According to optB88-vdW//rev-vdW-DF2, the reaction Al(Me-amd)Cl2* → Al(Me-amd)Cl* + Cl* on Al-terminated NiAl(100) (Me-amd: N,N'-dimethylacetamidinate) (remark: this method puts whole depositions too far uphill) has a reaction energy with each species adsorbed separately of -0.10 eV.
According to HSE06 on r2SCAN+rVV10 geometries, calcium- and silicon-codoped wurtzite GaN, with 16.7% and 16.7% of cation sites occupied, respectively ((0001)-oriented film at +2% epitaxial strain, biaxial, one Ga32Ca8Si8N48 special quasirandom structure, uniform switching through the hexagonal layered (h-BN-type) phase) (remark: not checked against measurements) has an energy barrier to polarisation reversal, ΔEb of 441.3 meV per formula unit.
At the r²SCAN level, CdS in F-43m, no. 216 (sheared along [11-2] on (111), cell otherwise free to relax) shows an ε⊥ (normal to the slip plane) at shear strain γ = 1.4% of 0.0 %, an ε⊥ (normal to the slip plane) at shear strain γ = 3.5% of 0.0 %, an ε⊥ (normal to the slip plane) at shear strain γ = 7% of -0.1 %, an ε⊥ (normal to the slip plane) at shear strain γ = 10.5% of -0.2 %, an ε⊥ (normal to the slip plane) at shear strain γ = 14% of -0.4 % and an ε⊥ (normal to the slip plane) at shear strain γ = 17.5% of -0.7 %.
At the ωB97X-D3(BJ) level, the vapor-phase conversion of MoF5 and SiCl3 into MoF4 and SiCl3F by an abstraction mechanism shows a ΔSr(T = 298 K, P = 1 bar) of -7.7 J/(mol K) and a reaction zero-point energy change ΔE_ZPE of 0.2 kJ/mol.
At the HSE06 on r2SCAN geometries level, a Zn atom (bonded to 5 O at 1.94 to 2.20 Å) in amorphous In-Ga-Zn oxide (In:Ga:Zn = 4:1:1) (defect-free, quenched sample 5) (remark: such values missed their lab check; a learned potential made the glass) shows a ⁶⁷Zn C_Q of 18.1 MHz.
According to r²SCAN, an I interstitial in Al3Ti in I4/mmm, no. 139 (ground-state site, kick-out geometry with I on the Al site, I neighbors: 4 Ti and 8 Al, matrix Al shifted off-lattice) has a shortest iodine-titanium distance of 2.69 Å, a shortest iodine-aluminum distance of 2.98 Å and a d(I–V_Al) with the vacancy at the nearest ideal Al site of 0.02 Å.
According to r2SCAN + transition-state theory, an O vacancy in amorphous In-Ga-Sn-Zn oxide (In:Ga:Sn:Zn = 2:1:1:2) (site-averaged) (remark: a learned potential made the glass; not checked against measurements; leaves out hops that are too fast for the theory, which lowers the mean) has a log10 of the vacancy hop rate (s⁻¹), lowest-barrier hop, charge state +2, 100 °C of 4.5, a log10 of the vacancy hop rate (s⁻¹), lowest-barrier hop, charge state +2, 250 °C of 6.8 and a log10 of the vacancy hop rate (s⁻¹), lowest-barrier hop, charge state +2, 400 °C of 8.1.
At the HSE06 on r2SCAN geometries level, an O atom (bonded to 2 Ga and 1 Zn at 1.88 to 1.90 Å) in amorphous InGaZnO_x (In/Ga/Zn molar ratio 1/4/1) (undefected host, quenched structure no. 5) (remark: such values missed their lab check; a learned potential made the glass) shows a C_Q(¹⁷O) of 3.89 MHz.
According to rev-vdW-DF2, the cyclo[CH2CH2CH2CHCH] surface species on iridium (100) (remark: this method missed its lab check) has an E_ads (negative if bound) of -1.85 eV and a formation energy ΔEf with respect to gaseous CH4 and H2 of 2.96 eV.
At the optB88-vdW//rev-vdW-DF2 level, the decomposition of surface-bound CH3CCHC to surface-bound CH2CCHC and hydrogen adatom on Rh(100) (remark: the same calculation in rev-vdW-DF2 missed its lab check) shows a forward barrier Ea,fwd, referenced to the adsorbed reactant of 0.71 eV.
At the HSE06-D3(BJ)//r2SCAN+rVV10 level, the reaction SiH2(NHtBu)2 → SiH2(NHtBu)* + NHtBu* (dissociative adsorption) on bare α-Al2O3(0001) (simulation cell of area 1.37 nm²) (remark: not checked against measurements; includes a rearrangement of the surface; that state lies past the path's highest saddle) shows a ΔE_ads of the pre-reaction complex (negative when bound) of -3.49 eV.
At the HSE06-D3(BJ)//r2SCAN+rVV10 level, the etch step (*Si)(*SiH)2Si(OH) + HF(g) → (*SiH)2SiF(OH) + *SiH (HF breaking the Si-Si back bond) on Si(110) with a monolayer of H (one on each outermost Si atom) (in-plane cell area of 1.25 nm²) (remark: its k-points omit Γ, so the gap may be too wide) shows a theoretical initial thin-slab band gap including surface states of 2.50 eV, a highest occupied level of the slab relative to the vacuum level before reaction of -5.63 eV, a slab LUMO energy vs. vacuum before the reaction step of -3.12 eV, a theoretical electronic band gap of the thin slab in the transition structure, with surface states included of 2.40 eV and a theoretical electronic gap of the thin slab model with surface-bound products, counting surface states of 2.55 eV.
According to HSE06 on r2SCAN geometries, a Ga atom (bonded to 4 O; 3.40 Å from the defect) (the lower in coupling of 2 such) at an O vacancy (charge +2; the missing O was bonded to 1 In, 1 Ga and 1 Zn; nearest metals Ga at 1.9 Å, Zn at 2.1 Å, In at 3.0 Å, In at 3.1 Å and In at 3.4 Å) in amorphous InGaZnO_x (In/Ga/Zn molar ratio 1/2/1) (remark: such values missed their lab check; a learned potential made the glass; the structure isn't a minimum in HSE06; includes a lasting rearrangement of the glass) has a ⁷¹Ga quadrupolar coupling constant C_Q of -10.2 MHz.
According to RPBE//rev-vdW-DF2, the reaction Co(iPr-amd)2* → Co(iPr-amd)* + iPr-amd* on Si-terminated CoSi2(111) precovered with 4.0 CH3 per nm² (1.49 nm² cell, iPr-amd: N,N'-diisopropylacetamidinate) (remark: the surface itself rearranges; the program warned about an electronic state; a lower path may have been missed; DFT didn't follow the whole path; may be bound too weakly, as this method favours another spin) has an Ea,app (from the gas-phase reactant) of 4.87 eV.
According to r²SCAN, a defect pair of an In monovacancy and a H interstitial in GaInO4Zn in P2/m, no. 10 (with an ordered cation distribution, In sublattice site surrounded by 6 O at 2.19 Å on average, net spin moment 1 μB when the charge is +1 and 0 μB when it is 0) (remark: one charge is never the lowest (negative U); the spin is unsure; this method missed its lab check) has a transition level ε(0/+) measured from the VBM of 0.46 eV and a donor ionization energy (0/+) of 1.33 eV.
At the scalar-relativistic CCSD(T) level, a free pair of neutral chromium and yttrium atoms (lowest electronic state found, head-on collision, vs. center-of-mass energy) (remark: not checked against measurements; less sure, as one determinant describes the pair poorly) shows a minimum internuclear distance at a collision energy of 3 eV of 1.697 Å.